First-principles data

4H-SiC (P63mc), C on Si's site next to P on Si's site, on the quasi-cubic site of Si and the quasi-cubic site of Si, net spin 0 μB at charge +1 and 1 μB at charge 0 | DD-r2SCAN (remark: one charge is never the lowest (negative U)) | transition level above valence band (+1/0): 2.99 eV | transition level below conduction band (+1/0): 0.51 eV
alpha-Al2O3, Nb substituting for Al (Nb_{Al}), net spin moment: 0 μB for charge +2, 1 μB for charge +1 | DD-r2SCAN | transition level above valence band (+2/+1): 4.41 eV | transition level below conduction band (+2/+1): 5.74 eV
ZrO2 (Pca21), Na on Zr's site | DD-RSH-CAM | transition level above valence band (+1/-1): 1.98 eV | transition level below conduction band (+1/-1): 4.50 eV
GaSb, Ga-site vacancy (V_{Ga}), net spin moment: 1 μB for charge -2, 0 μB for charge -3 | HSE06 hybrid DFT | transition level above valence band (-2/-3): 0.45 eV | transition level below conduction band (-2/-3): 0.32 eV